Calculated properties

Crystal & Space group & System & Functional & Result & expt. \\
\hline
Zr19C16As4 & R-3m & - & r2SCAN & average volume per atom 14.2 Å^3/atom & - \\
GeO2 & Pnma & - & r2SCAN & mass density 5.71 g cm⁻³; E$_{compound}$ − E$_{competing}$ phases 63 meV/atom & GeO2 (phase not stated): density 4.228 g/cm³ (given as specific gravity) \\
NaSe$_{2}$Si(101) surface & P$\bar{1}$, No. 2 & - & r²SCAN+rVV10 & γ$_{surf}$ 0.34 J m-2 & - \\
K4ZnAs2 & R-3m & (0001) surface & HSE06, as a correction to r²SCAN+rVV10 & ionisation energy calculated with HSE06 2.85 eV; HSE06 electron affinity of the most stable surface 1.34 eV & - \\